According to DFT-PBEsol, the perovskite compound LaScO3 (single-domain Pnma phase at 0 K, lattice fixed at its stress-free parameters, a ≤ b ≤ c in pseudocubic notation) has a static permittivity along a of 32.5, a static permittivity along b of 31.0 and a static permittivity along c of 31.0.

According to LAK on r2SCAN geometries, an O atom (bonded to 1 Ga and 2 Zn; 3.80 Å from the defect) at interstitial H (charge -1; as a hydroxyl; nearest metals Ga at 2.6 Å, Ga at 2.6 Å, Zn at 3.1 Å, Zn at 3.1 Å and Zn at 3.2 Å) in melt-quenched amorphous InGaZnO4 (quench rate 3 K/ps) (remark: such values missed their lab check; a learned potential made the glass; metals trap two of the electrons, and in HSE06 such forms are almost never as stable as charge +1; includes a lasting rearrangement of the glass) has a quadrupole coupling C_Q of ¹⁷O of 4.95 MHz.

At the RPBE ΔSCF on r2SCAN+rVV10 geometries level, a C atom (bonded to 2 H and 2 C; 1.7 Å above the adsorbate-free surface's top heavy atom) of intact adsorbed 3-hexyne on Mo(110), with half a layer of O in threefold hollows (2×1) (coverage 0.89 per nm²) (remark: its lab check passed, but had no case like this; a bond of the surface opens) shows a core-level C 1s binding energy (from the Fermi level, calibrated to one measured line) of 284.54 eV.

At the LAK ΔSCF on r2SCAN geometries level, a Zn atom (neighbours O at 1.98, 2.00, 2.03 and 2.06 Å; nearest metal Zn at 2.81 Å; 2.42 Å from the defect) at interstitial H (charge +1; as a hydroxyl; nearest metals Zn at 2.4 Å, Zn at 2.4 Å, Zn at 2.4 Å, In at 2.5 Å and In at 2.7 Å) in amorphous In-Zn mixed oxide with a molar In-to-Zn ratio of 1:3 (remark: not checked against measurements; a learned potential made the glass; without the cell's charged background, about 0.2 eV higher per unit of positive charge) shows a core-level Zn 2p binding-energy shift (relative to its element's mean in the defect-free film) of 0.22 eV.

At the r2SCAN on HSE06 geometries level, the F_O–V_O center in alpha-quartz SiO2 (charge 0, spin 1/2, about C1 symmetry, nucleus: Si with 2 O at 1.65 Å and 1 Si at 2.40 Å, part of the defect and with the most spin) (remark: the isotropic part lacks core polarization) shows an isotropic ²⁹Si hyperfine coupling a of -641 MHz and an axial ²⁹Si hyperfine coupling b (A∥ = a + 2b) of -67.4 MHz.

At the scalar-relativistic r2SCAN level, a free pair of neutral carbon and cobalt atoms (lowest-energy state found, ratio of the interatomic potential to the unscreened nuclear repulsion) (remark: not checked against measurements) shows a screening function (0.1 Å apart) of 0.492, a screening function (0.125 Å apart) of 0.428, a screening function (0.15 Å apart) of 0.373, a screening function (0.2 Å apart) of 0.284, a screening function (0.25 Å apart) of 0.218 and a screening function (0.3 Å apart) of 0.171.

At the scalar-relativistic MP2 level, an isolated pair of neutral Cr and Ge atoms (lowest electronic state found, relative to the separate atoms) (remark: not checked against measurements) shows an interaction energy (0.25 Å apart) of 8210.9 eV, an interaction energy (0.3 Å apart) of 5331.6 eV, an interaction energy (0.35 Å apart) of 3666.6 eV, an interaction energy (0.4 Å apart) of 2557.5 eV, an interaction energy (0.45 Å apart) of 1765.7 eV and an interaction energy (0.5 Å apart) of 1250.0 eV.

At the ωB97M-V//ωB97X-D3(BJ) level, the gas-phase dissociation SiF2(NCO) → SiF2 + NCO (remark: not checked against measurements) shows a bond dissociation energy at 0 K of 2.77 eV.

According to scalar-relativistic LDA, a free pair of neutral potassium and tungsten atoms (lowest potential curve found, separated-atom asymptote set to zero) (remark: not checked against measurements; lacks spin-orbit coupling, which matters here) has an interaction energy (2.8 Å apart) of -1.525 eV.

At the B2GP-PLYP-D3(BJ)//ωB97X-D3(BJ) level, gaseous SbH3 (name: antimony trihydride) (remark: not checked against measurements; the ion is at best metastable) shows an adiabatic electron affinity of -0.72 eV and an anion vertical detachment energy of 0.49 eV.

According to DLPNO-CCSD(T)/CBS//B3LYP-D4 plus ωB97M-V/SMD solvation with no outer waters, the aqueous equilibrium [Zn(H2O)6]²⁺ + C4H2O4²⁻ ⇌ [Zn(C4H2O4)(H2O)5] + H2O (ligand, in any protonation state: maleate) (remark: the same calculation in ωB97M-V/SMD missed its lab check; the method's mean absolute error on like measurements is 9.5 log units) has a log10 of the binding constant at 25 °C of 10.4.

According to r2SCAN+rVV10, the band of the antisymmetric Si-H stretch of SiH3 bonded to Si (one mode per cell) at the reacting site before the step SiH3* → SiH* + H2(g) (at two bonded surface atoms (Si-SiH3 and Si-H)) on otherwise H-covered Si(110) (1.3 nm² cell) has a mean length of the stretching bonds of 1.487 Å and a Cartesian force constant between the bond's two atoms (along the bond) of 16.4 eV/Å².

According to HSE06 on r2SCAN geometries, slip by 1/2[1-10] on (110) in aluminum phosphide AlP (F-43m) (remark: not checked against measurements) has a unstable stacking fault energy (relaxed only along the normal) of 1774 mJ/m².

At the DFT-r2SCAN level, the 99 O atoms in amorphous oxide with a metal composition of In:Ga:Zn = 2:1:1 (non-defective cell, melt-quench realization 5) (remark: such values missed their lab check; a learned potential made the glass) shows a mean size of the quadrupole coupling C_Q of ¹⁷O (over all) of 3.79 MHz, a mean size of the quadrupole coupling C_Q of ¹⁷O (over the 56 bonded to 3 metals) of 4.79 MHz and a mean size of the quadrupole coupling C_Q of ¹⁷O (over the 42 bonded to 4 metals) of 2.41 MHz.

At the TASK on r2SCAN+rVV10 geometries level, ferroelectric t-KNbO3(001) (P4mm) between (001)-oriented rhodium plates with no voltage across them (17 cation planes thick, ending in NbO2, fcc Rh strained to fit the film, abrupt single-domain model) (remark: the same calculation in HSE06 missed its lab check; sensitive to the k-mesh; carriers spilled into the film in r2SCAN+rVV10, so barriers and fields reflect a pinned band edge, not the interface) shows an electron barrier (interface that the polarization points away from) of 0.26 eV, an electron barrier (interface that the polarization points toward) of -0.53 eV, a hole barrier (interface that the polarization points away from) of 2.18 eV and a hole barrier (interface that the polarization points toward) of 2.97 eV.

At the rev-vdW-DF2 with spin-orbit coupling level, monolayer ZrSe2 on a polar monolayer of α-In2Se3-type Ga2Se3 (1×1 on 1×1 cells, the polar layer strained to fit, as the polar layer's dipole switches from away from ZrSe2 to toward it) (remark: not checked against measurements; rough, as the gap is nearly or fully closed) shows a change in the mean electrostatic potential at ZrSe2's atoms relative to the polar layer's of 0.730 V.

According to ωB97M-V//ωB97X-D3(BJ), the gas-phase ion-pair formation e⁻ + MnI(CO)4 → MnI(CO)3⁻ + CO⁺ + e⁻ (remark: not checked against measurements; the double hybrid and the other functionals disagree) has a thermochemical threshold energy at 0 K of 13.20 eV.

According to scalar-relativistic r2SCAN, a free pair of neutral rhodium and rhenium atoms (lowest potential curve found, separated-atom asymptote set to zero) (remark: not checked against measurements) has an interaction energy (0.9 Å apart) of 390.3 eV and an interaction energy (1 Å apart) of 232.5 eV.

According to r2SCAN+rVV10//rev-vdW-DF2, the reaction CH3CH(CH3)OH* → CH3CH(CH2)OH* + H* on Ru(0001) precovered with 1.9 (EtCp) per nm² (1.59 nm² cell) (remark: the same calculation in rev-vdW-DF2 missed its lab check on clean surfaces' barriers) has an activation barrier from the adsorbed reactant of 0.81 eV.

According to DFT-PBEsol, Al at the Σ5 (210)[001] symmetric tilt grain boundary in fcc Ir (one solute atom per 0.83 nm²) (remark: only its sign in r2SCAN was checked against measurements; the fracture surfaces are metastable) has a Rice-Wang change in the work of separation per solute atom (negative if embrittling) (solute at its most stable site on either fracture surface) of -0.69 eV.

According to PBEsol ΔSCF on HSE06 geometries, a Hf atom (bonded to 5 O at 1.98 to 2.08 Å; 2.7 Å into the amorphous HfO2 from the interface) in a stack of HfO2/Si(001) interface (remark: atoms' shifts narrowly missed their lab check; one small model of the interface; the frozen core made Hf's shifts 21% too large in test molecules) has a core-level Hf 4f binding-energy shift (relative to the mean line inside the amorphous HfO2) of -0.53 eV, an initial-state part of the Hf 4f shift (relative to the mean line inside the amorphous HfO2) of -0.48 eV and a final-state (screening) part of the Hf 4f shift (relative to the mean line inside the amorphous HfO2) of -0.05 eV.

At the PBEsol on rescaled r2SCAN geometries level, H trapped at a vacancy of Al in tantalum aluminum carbide Ta2AlC (P63/mmc) (hydrogen absorbed from gaseous H2 at a site bordered by 3 Ta, counting the cost of creating the vacancy by moving one Al to its elemental phase) (remark: not checked against measurements) shows a solution energy (without zero-point energy) of 2.03 eV and a solution energy (with zero-point energy from r2SCAN) of 2.11 eV.

According to DFT (LDA), wurtzite AlN with Zn on 8.33% of the cation sites and Ti on 8.33% of the cation sites (stress-free, one quasi-random Al40Zn4Ti4N48 cell, uniform polarization reversal through the layered hexagonal structure) (remark: not checked against measurements) has a switching barrier of 144.3 meV per formula unit, an energy of the reversed state relative to the start, with the dopants left in place of 3.1 meV per formula unit and a spontaneous polarization (half the charge switched along c) of 131.4 μC/cm².

At the r2SCAN+rVV10 level, a neutral C atom on N's site in clean GaN(10-10), strained by −3.0% in its plane (1.24 nm² cell) shows a Bader charge of the C atom (in the top atomic layer) of -1.25 e, a Bader charge of the C atom (in the second atomic layer) of -1.58 e, a Bader charge of the C atom (in the third atomic layer) of -1.53 e, a Bader charge of the C atom (in the fourth atomic layer) of -1.59 e and a Bader charge of the C atom (in the sixth atomic layer) of -1.53 e.